Calculated properties

At the HSE06-D3//r2SCAN+rVV10 level, Hf(NMe2)4 adsorbed on a free monolayer of WS2 (coverage 0.72 per nm², intact) (remark: not checked against measurements) shows an adsorption energy (negative if bound) of -1.11 eV. At the HSE06-D3//r2SCAN+rVV10 level, Si(100)-(2×1) with one OH and one H on each dimer (OH all on the same side of the row) and adsorbed SF6 (non-dissociative adsorption, θ = 0.85 nm⁻²) (remark: not checked against measurements; at best metastable, as a reacted form is lower in r2SCAN+rVV10) shows an adsorption energy (negative if bound) of -0.22 eV. At the RPBE//rev-vdW-DF2 level, CH3I on Si/Ti-terminated Ti5Si3(0001) (remark: the same calculation in rev-vdW-DF2 missed its lab check; its magnetic state may differ from rev-vdW-DF2's; the program warned about an electronic state; some starts fell apart, so it may be short-lived) shows an adsorption energy (negative if bound) of -0.50 eV and a formation energy (against CH4(g), HI(g) and H2(g)) of 0.23 eV. According to HSE06-D3//r2SCAN+rVV10, ethylene glycol adsorbed on α-cristobalite SiO2(101) with 4.9 single silanols per nm² (non-dissociative adsorption, θ = 0.61 nm⁻²) (remark: the same calculation in r2SCAN+rVV10 missed its lab check) has an adsorption energy (negative if bound) of -1.04 eV. At the r2SCAN+rVV10 level, adsorbed H2O on a fluorinated monoclinic ZrO2 (-111) surface carrying 18.0 F atoms per nm² (non-dissociative adsorption, θ = 0.75 nm⁻²) (remark: not checked against measurements; the surface is metastable, as it has a lower form; a bond of the surface opens) shows an adsorption energy (negative if bound) of -1.11 eV. According to r2SCAN+rVV10, atomic Cl adsorbed on fluorinated rutile TiO2(110), with 5.2 terminal F and 5.2 bridging F per nm² (coverage of 0.87 × 10¹⁴ cm⁻²) (remark: not checked against measurements; a self-trapped state could be lower; the gap nearly closes, so it's sensitive to the cell and method; depends on the slab's thickness; the surface is metastable, as it has a lower form; a bond of the surface opens) has an adsorption energy (negative if bound) of -0.42 eV and an adsorption energy (against half a free Cl2 molecule) of 0.89 eV. At the r2SCAN+rVV10//rev-vdW-DF2 level, dmbd adsorbed on Ru(10-11) (dmbd: 2,3-dimethylbutadiene) (remark: the same calculation in rev-vdW-DF2 missed its lab check) shows an adsorption energy (negative if bound) of -3.13 eV and a formation energy (against CH4(g) and H2(g)) of 3.38 eV. According to rev-vdW-DF2, SiCl3N(C(CH3)(NCH3))(CH3) adsorbed on Si-terminated IrSi(011) (axes b < a < c) (remark: this method missed its lab check; a lower, chelated state may have been missed) has an adsorption energy (negative if bound) of -1.38 eV and a formation energy (against CH4(g), NH3(g), SiH4(g), HCl(g) and H2(g)) of 0.08 eV. At the r2SCAN+rVV10 level, Hf(NEtMe)4 adsorbed on bare α-Al2O3(0001) (non-dissociative adsorption, θ = 0.73 nm⁻²) (remark: not checked against measurements) shows an adsorption energy (negative if bound) of -6.03 eV. According to ωB97M-V//r2SCAN+rVV10, Pt(MeCp)Me3 adsorbed on chlorinated monoclinic HfO2(-111), with 2.3 terminal Cl and 6.9 bridging Cl per nm² (non-dissociative adsorption, θ = 0.76 nm⁻²) (remark: not checked against measurements) has an adsorption energy (negative if bound) of -0.72 eV. According to rev-vdW-DF2, SiF3I/PtSi(011), Si-terminated, axes b < a < c (remark: this method missed its lab check) has an adsorption energy (negative if bound) of -0.34 eV and a formation energy (against HF(g), SiH4(g), HI(g) and H2(g)) of -4.76 eV. At the optB88-vdW//rev-vdW-DF2 level, C6H6 adsorbed on Mo(110) precovered with 10.7 O per nm² (1.12 nm² cell) (remark: the same calculation in rev-vdW-DF2 missed its lab check on clean surfaces; the layer rearranges into a higher form than its reference, and a lower one may exist; the layer has a lower arrangement that the search missed) shows an adsorption energy (negative if bound) of -1.47 eV and a change in adsorption energy from the clean surface (positive if weaker) of 0.86 eV. At the HSE06-D3//r2SCAN+rVV10 level, Ti(OiPr)4 adsorbed on bare bixbyite In2O3(111) (coverage 0.56 per nm², intact) (remark: not checked against measurements) shows an adsorption energy (negative if bound) of -3.18 eV. At the optB88-vdW//rev-vdW-DF2 level, atomic F adsorbed on Al-terminated θ-CuAl2(001) (remark: the same calculation in rev-vdW-DF2 missed its lab check) shows an adsorption energy (negative if bound) of -5.67 eV and a formation energy (against HF(g) and H2(g)) of -1.88 eV. At the vdW-DF2 level, pyridine adsorbed on bare β-Mo2N(001) (non-dissociative adsorption, θ = 0.69 nm⁻²) (remark: the same calculation in r2SCAN+rVV10 missed its lab check; the surface is metastable, as it has a lower form) shows an adsorption energy (negative if bound) of -1.47 eV. According to r2SCAN+rVV10, EtOH adsorbed on hydroxylated wurtzite ZnO(0001), with 5.6 bridging OH per nm² (non-dissociative adsorption, θ = 0.92 nm⁻²) (remark: not checked against measurements; the slab has an unscreened polarization field; at best metastable, as a reacted form is lower in r2SCAN+rVV10; a bond of the surface opens) has an adsorption energy (negative if bound) of -1.24 eV. According to optB88-vdW//rev-vdW-DF2, Al(CH3CH(CH2)CH3)2(CH3) adsorbed on Al-terminated Al3Ti(110) (remark: the same calculation in rev-vdW-DF2 missed its lab check; some starts fell apart, so it may be short-lived) has an adsorption energy (negative if bound) of -1.10 eV and a formation energy (against Al(s), CH4(g) and H2(g)) of 4.58 eV. At the rev-vdW-DF2 level, AlH2(N(CH3)2) adsorption on Al/Ir-terminated IrAl(110) (remark: this method missed its lab check; a bond is so stretched that an adsorbate may be little more than its pieces) shows an adsorption energy (negative if bound) of -3.66 eV and a formation energy (against Al(s), CH4(g), NH3(g) and H2(g)) of -1.29 eV. At the rev-vdW-DF2 level, Al(CH3)Cl2* on γ-TiAl(110) with Al termination (remark: this method missed its lab check) shows an adsorption energy (negative if bound) of -1.73 eV and a formation energy (against Al(s), CH4(g), HCl(g) and H2(g)) of -3.26 eV. According to optB88-vdW//rev-vdW-DF2, CH3C(CH2)CH3 on Al/Sc-terminated Al3Sc(111) (remark: the same calculation in rev-vdW-DF2 missed its lab check) has an adsorption energy (negative if bound) of -0.69 eV and a formation energy (against CH4(g) and H2(g)) of 2.58 eV. At the RPBE//rev-vdW-DF2 level, CH3 on N/Ti-terminated TiN(100) (remark: the same calculation in rev-vdW-DF2 missed its lab check) shows an adsorption energy (negative if bound) of -1.46 eV and a formation energy (against CH4(g) and H2(g)) of 0.91 eV. According to optB88-vdW//rev-vdW-DF2, a single I atom bound to the Si-terminated tetragonal MoSi2(112) slab already carrying 19.4 Mo adatoms per nm² (surface cell area 1.24 nm²) (remark: the same calculation in rev-vdW-DF2 missed its lab check on clean surfaces; the surface itself rearranges; the layer rearranges into a lower form than its reference) has an adsorption energy (negative if bound) of -4.26 eV and a change in adsorption energy from the clean surface (positive if weaker) of -1.53 eV. At the HSE06-D3//r2SCAN+rVV10 level, Zr(NMe2)4 adsorbed on Ge(100)-(2×1), with one H on each dimer atom (non-dissociative adsorption, θ = 0.78 nm⁻²) (remark: not checked against measurements) shows an adsorption energy (negative if bound) of -0.86 eV. According to r2SCAN+rVV10, AlMe2Cl adsorbed on amorphous Si3N4 with 4.3 NH2 and 4.3 NH per nm² (coverage 0.86 per nm², intact) (remark: not checked against measurements; one small patch, and a learned potential made the glass; counts from the monomer, though the vapour can be largely dimers; the surface is metastable, as it has a lower form) has an adsorption energy (negative if bound) of -1.98 eV. According to vdW-DF2, SiMe2(NMe2)2 adsorbed on bare W(110) (non-dissociative adsorption, θ = 0.88 nm⁻²) (remark: the same calculation in r2SCAN+rVV10 missed its lab check; at best metastable, as a reacted form is lower in r2SCAN+rVV10) has an adsorption energy (negative if bound) of -0.78 eV. At the rev-vdW-DF2 level, cyclo[C(CH2)CHCHCHCH]* on Ir(211) (remark: this method missed its lab check) shows an adsorption energy (negative if bound) of -4.04 eV and a formation energy (against CH4(g) and H2(g)) of 3.79 eV.